r²SCAN+U run on Rb4CuGe2O7 [P-1] finished: convex hull distance ΔE_hull = 17 meV per atom, mass density = 4.00 g/cm3
r²SCAN+U run on SrMg30MnO32 [No. 123] finished: spin splitting between the valence band edges = 1.94 eV, E_CBM(opposite spin) − E_CBM = 0.07 eV
r2SCAN run on ZrIr5P [No. 123] finished: d_NN(Ir–P) = 2.41 Å, d_NN(Zr–Ir) = 2.80 Å
r2SCAN run on Ta5Co [No. 12] finished: d_NN(Ta–Co) = 2.74 Å, distance between nearest tantalum atoms = 2.78 Å
r2SCAN run on V2CoIr2CuAl2 [No. 115] finished: CIE 1976 lightness = 74, CIE a* = 0.00, CIE b* = -6, C*_ab = 6
r²SCAN+U run on CaCoTeO6 [No. 9] finished: mean Co spin magnetic moment including the spin polarization it induces = 1 μ_B
r²SCAN+rVV10 run on AgCuScSe3 [No. 63] finished: reflectance at a wavelength of 450 nm = 36 %, reflectance at a wavelength of 550 nm = 29 %, reflectance at a wavelength of 633 nm = 23 %, reflectance at a wavelength of 650 nm = 22 %
r2SCAN run on monoclinic La2SiO5 finished: average electron effective mass = 2.00 m₀